- an O vacancy with added F near the interface of monoclinic HfO2(001) on amorphous SiO2, 0.6 Å into the amorphous SiO2 from interface 1: HSE06 (remark: one site in one model) net spin moment (charge state 0) 1 μB, length of the F atom's shortest bond, to Si (charge state 0) 1.659 Å, intrinsic atomic orbital (IAO) charge of the F atom (charge state 0) -0.48 e, largest Hirshfeld spin of one atom, on Hf (charge state 0) 0.35 μB
- Hf-site Zn near the a-HfO₂/a-InGaZn₄O₇ interface, 1.9 Å from interface 2 in a-HfO₂, coordinated by 8 O: HSE06 (remark: one site in one model; a charge may be bound only by the small cell) net spin moment (charge state -1) 1 μB, length of the Zn atom's shortest bond, to O (charge state -1) 1.978 Å, intrinsic atomic orbital (IAO) charge of the Zn atom (charge state -1) 1.51 e, largest Hirshfeld spin of one atom, on O (charge state -1) 0.60 μB
- H-decorated O vacancy near the interface of amorphous La₂O₃ on amorphous SiO₂, 0.3 angstroms inside the SiO₂ (amorphous) from interface 1: HSE06 (remark: one site in one model) net spin moment (charge state 0) 1 μB, length of the H atom's shortest bond, to Si (charge state 0) 1.495 Å, intrinsic atomic orbital (IAO) charge of the H atom (charge state 0) -0.24 e, largest Hirshfeld spin of one atom, on La (charge state 0) 0.31 μB
- one O₂ molecule on H-terminated porous monolayer h-BN (free-standing, ten-atom two-fused-ring pore, 8 rim atoms with one H each), upper-side physisorption minimum, relaxed defect with inequivalent faces (one labelled upper): RPBE-D3(0) on r2SCAN+rVV10 geometries (remark: the molecule can also react with the sheet) net spin moment 2 μB
- Ge monovacancy near the interface between SiO₂ and Ge(001), 4.9 Å from interface 1 into the Ge, bonded to 4 Ge atoms: HSE06 (remark: one site in one model) net spin moment (charge state -3) 1 μB, shortest distance across the vacancy, Ge-Ge (charge state -3) 3.04 Å, largest Hirshfeld spin of one atom, on Ge (charge state -3) 0.24 μB
- regular Si atom (as a self-trapping site) near the interface of HfO2/SiO2 on Si(110), in a-SiO₂ at a distance of 2.4 Å from interface 1, where the upper Si(110) surface meets SiO₂, at a position bonded to 4 O: HSE06 (remark: one site in one model) net spin moment (charge state 0) 0.00 μB
- extra O atom at an interstitial site near the amorphous Al₂O₃/amorphous InGa₃Zn₂O₈ interface, 5.8 Å deep into amorphous InGa₃Zn₂O₈ (interface 1), Q = +2 bonded to 1 O, Q = -2 bonded to 1 Ga + 2 In + 1 Zn: HSE06 (remark: one site in one model; the defect moves or rebonds away from this site; its depth differs with its charge) net spin moment (charge state -2) 0.00 μB, length of the O atom's shortest bond, to Ga (charge state -2) 1.899 Å, intrinsic atomic orbital (IAO) charge of the O atom (charge state -2) -0.91 e
- a Se vacancy with added NH near the interface of amorphous HfO2 on monolayer WSe2, 1.6 Å into the monolayer WSe2 from interface 1: HSE06+D3(BJ) (remark: one site in one model; the passivant doesn't stay bonded at the defect) net spin moment (charge state -2) 0.00 μB
- N_O with added H near the a-Al₂O₃/a-InGaZn₄O₇ interface, 0.3 angstroms inside the Al₂O₃ (amorphous) from interface 1: HSE06 (remark: one site in one model) net spin moment (charge state 0) 0.00 μB
- V_O + 2H defect close to the SiO₂/GaN(11̄00) interface, 0.7 angstroms inside the SiO₂ (amorphous) from interface 1: HSE06 (remark: one site in one model; the passivant doesn't stay bonded at the defect) net spin moment (charge state +4) 0.00 μB
- Si on C's site near the interface of nitrided SiO2 on the polar faces of 4H-SiC, 6.4 Å into the 4H-SiC from interface 1, the Si face, (0001), of 4H-SiC against nitrided SiO2, at a site bonded to 4 Si: HSE06 (remark: one site in one model) net spin moment (charge state +1) 1 μB, length of the Si atom's shortest bond, to Si (charge state +1) 2.156 Å, intrinsic atomic orbital (IAO) charge of the Si atom (charge state +1) -0.12 e, largest Hirshfeld spin of one atom, on Si (charge state +1) 0.22 μB
- O-site N near the a-Al₂O₃/a-InGaZnO₄ interface, 2.6 Å from interface 2 in a-Al₂O₃, coordinated by 2 Al: HSE06 (remark: one site in one model; its depth differs with its charge) net spin moment (charge state +3) 2 μB, length of the N atom's shortest bond, to O (charge state +3) 1.242 Å, intrinsic atomic orbital (IAO) charge of the N atom (charge state +3) -0.09 e, largest Hirshfeld spin of one atom, on N (charge state +3) 1.12 μB
- Ga3-coordinated S that takes the place of an N dangling-bond atom near the interface of SiO₂ deposited on polar-face Al₀.₂₅Ga₀.₇₅N, in the Al₀.₂₅Ga₀.₇₅N, 1.1 Å away from interface 2 with SiO₂, nitrogen face (0001̄): HSE06 (remark: one site in one model; the defect moves or rebonds away from this site) net spin moment (charge state +2) 0.00 μB, length of the S atom's shortest bond, to O (charge state +2) 1.596 Å, intrinsic atomic orbital (IAO) charge of the S atom (charge state +2) 0.51 e
- O vacancy near the amorphous La₂O₃/amorphous HfO₂ interface, 5.8 Å from interface 2 in a-La₂O₃, coordinated by 4 La: HSE06 (remark: one site in one model) net spin moment (charge state 0) 0.00 μB, shortest distance across the vacancy, La-La (charge state 0) 3.81 Å, largest Hirshfeld spin of one atom, on La (charge state 0) -0.18 μB
- a Si vacancy near the interface of SiO2 on Si0.75Ge0.25(001) strained to Si, 2.2 Å into the Si0.75Ge0.25 from interface 1, at a site bonded to 1 Ge + 3 Si: HSE06 (remark: one site in one model) net spin moment (charge state -2) 0.00 μB, shortest distance across the vacancy, Si-Ge (charge state -2) 2.56 Å
- Ga_Si near the Si₃N₄/GaN heterointerface on the polar faces, 1.7 Å into amorphous Si₃N₄ from interface 1 (Ga face, (0001), of GaN), site bonded to 4 N: HSE06 (remark: one site in one model) net spin moment (charge state 0) 1 μB, length of the Ga atom's shortest bond, to N (charge state 0) 1.871 Å, intrinsic atomic orbital (IAO) charge of the Ga atom (charge state 0) 0.88 e, largest Hirshfeld spin of one atom, on N (charge state 0) 0.58 μB